According to GGA-PBEsol, a 6-atom tin cluster on the bare (001) face of β-Mo2N (lowest heaped or upright form) has a minimum Sn–Sn distance within the cluster of 2.78 Å, a minimum distance to surface Mo atoms of 2.80 Å, a net Bader charge of the cluster of -0.42 e, a net Hirshfeld spin moment of the cluster of 0.0 μB and an E_adh (vs. isolated cluster at its as-adsorbed geometry, positive if bound) of 14.06 eV.
According to DD-r2SCAN, Os(Si) in β-Si3N4 (space group P6_3/m) (net spin 1 μB at charge -5 and 0 μB at charge -6) (remark: an unsure charge correction; such values missed their lab check) has an emission bandwidth at 0 K for hole capture by a center of charge -6 of 0.53 eV.